DFT results

| Compound | Symmetry | System | Method | Remark | Result |
|---|---|---|---|---|---|
| Ba4TeSeH4 | Cmmm | - | HSE06 | - | volume 26 Å³ per atom |
| MoRu3Al2 | P4/mmm | (110)-oriented surface, thickness t = 4.2 Å | r2SCAN | - | surface energy 2.6 J/m² |
| Sc4SiS3 | I4/mmm | point defect Se_S (site 1 of 2), 1/12 substitution | LDA | doubtful: it includes the strain energy of another functional's geometry | substitution energy 0.9 eV |
| Mo5Ir4Rh | P4/mmm | W substituting for Mo (site 2 of 3), 20% W | r2SCAN+SOC | - | density of states within about 0.4 eV of the Fermi level 0.559 states/eV per atom |
| CrMnCoSi | F-43m | (110)-oriented surface, thickness t = 4.0 Å | r2SCAN | - | density of states within about 0.2 eV of the Fermi level 0.549 states/eV per atom; spin polarisation near the Fermi level -0.19 %; largest spin moment on one atom 3.971 μB |
| SnGeS2Se2 | P21/m | free-standing 2D crystal, number of layers: 3 | r2SCAN | - | calculated band gap 0.7 eV |
| AgS2 | Pa-3 | (001)-oriented surface, thickness t = 12.2 Å | HSE06 | - | calculated band gap 0.0 eV |
| VTe2 | P-3m1 | point defect Zr_V, 1/9 substitution | BEEF-vdW | - | density of states within about 0.4 eV of the Fermi level 0.732 states/eV per atom; spin polarisation near the Fermi level 62.68 %; net spin moment of the cell 10.17 μB; largest spin moment on one atom 1.495 μB |
| CsLaMnCl6 | P312 | point defect Sb_Mn, 1/6 substitution | HSE06 | - | calculated widest gap near the Fermi level 2.599 eV; calculated gap between filled and empty levels 0.961 eV; net spin moment of the cell 26 μB; largest spin moment on one atom 4.580 μB |
| TiNi5Si | P4/mmm | neutral point defect Vac_Ni (11-fold site), 28-site supercell | LDA | - | density of states within about 0.4 eV of the Fermi level 0.388 states/eV per atom |
| Sc4RhInGa2 | R-3m | (11-20)-oriented surface, thickness t = 4.7 Å | optPBE-vdW | doubtful: it includes the strain energy of another functional's geometry | surface energy 1.1 J/m² |
| CdZn4Se4Te | Imm2 | (010)-oriented surface, thickness t = 4.1 Å | LDA | - | ionization energy 5.2 eV |
| CuSiO3 | Pmma | point defect Ag_Cu, 1/8 substitution | LDA+U | not the ground state; doubtful | net spin moment of the cell 4 μB; largest spin moment on one atom 0.695 μB |
| CaMg14Hf | P4/mmm | neutral point defect Vac_Mg (site 2 of 5), 32-atom supercell, referenced to the pure elements | HSE06 | doubtful: it includes the strain energy of another functional's geometry | formation energy 0.8 eV |
| SnSi7Ge8 | Amm2 | - | evGW0@r2SCAN | - | calculated widest gap near the Fermi level 0.766 eV; calculated gap between filled and empty levels 0.766 eV |
| Ti2FeRh5B2 | P4/mbm | neutral point defect Vac_B, 40-atom supercell, referenced to the pure elements | PBEsol | - | formation energy 1.0 eV |
| BaMg2AgGe | I4mm | neutral point defect Ge_Ag, 25-atom supercell, referenced to the pure elements | vdW-DF3-opt2 | doubtful: it includes the strain energy of another functional's geometry | formation energy -0.7 eV |
| Cu2In2S3Te | C2 | - | r2SCAN | - | lattice constant a 12.77 Å; lattice constant b 5.715 Å; lattice constant c 5.682 Å |
| Ca2MgNi2 | P4/mbm | neutral point defect Vac_Mg, 30-site supercell | PBEsol | - | density of states within about 0.4 eV of the Fermi level 0.644 states/eV per atom |
| Zn2SeTe | P-4m2 | point defect Sb_Se, 1/8 substitution | r2SCAN | - | substitution energy 2.3 eV |
| SnZr2MoS8 | C2/m | neutral point defect Zr_i, 24-site supercell | GFN1-xTB (tight binding) | - | density of states within about 0.4 eV of the Fermi level 0.823 states/eV per atom |
| Hf4MoC5 | R-3m | - | vdW-DF | - | density of states within about 0.4 eV of the Fermi level 0.223 states/eV per atom |
| VRuNiGa | I-4m2 | - | mBEEF | doubtful: it includes the strain energy of another functional's geometry | formation energy -0.4 eV per atom |
| CoNiCu2 | P3m1 | (11-20) surface, 6.2 Å film | HSE06 | - | work function 4.2 eV |
| Pt12GaSn3 | P4/mmm | - | SOGGA | - | density of states within about 0.4 eV of the Fermi level 0.400 states/eV per atom |
| Zr2Ti2CrN5 | I4mm | neutral point defect Vac_Zr (site 2 of 2), 50-site supercell | r2SCAN | not the ground state | density of states within about 0.4 eV of the Fermi level 0.300 states/eV per atom; spin polarisation near the Fermi level 4.07 %; largest spin moment on one atom 2.642 μB |
| SnSiGe2 | Pm | neutral point defect Vac_Ge (next to 2 Si and 2 Sn), 32-site supercell | r2SCAN | - | mean outward shift of the defect site's first shell of neighbours -0.410 Å; largest shift of a host atom 0.500 Å |
| Mn4FeNi15 | P4/mmm | point defect Al_Ni (site 1 of 6), Al doping level: 6.67% | PBEsol | - | lattice constant a 3.538 Å; lattice constant c 17.42 Å; mean distance from the doped site to its 12 nearest neighbours 2.489 Å; change in volume per atom 1.426 % |
| HfPt2 | - | (101) film, about 13 Å thick ({301} on the underlying tetragonal axes), with Pd for the outermost Pt | optB86b-vdW | - | work function 4.7 eV |
| Ga3N2As | P63mc | point defect Si_Ga (next to 4 N), 1/24 substitution | r2SCAN+rVV10 | doubtful | substitution energy 0.5 eV |
| Ba2Au2SnAs | P-6m2 | point defect Ge_As, 1/4 substitution | r2SCAN | - | density of states within about 0.4 eV of the Fermi level 0.528 states/eV per atom |
| In7P3As4 | R3 | point defect Ge_As (site 2 of 2), 1/8 substitution | r2SCAN | doubtful | substitution energy 1.5 eV |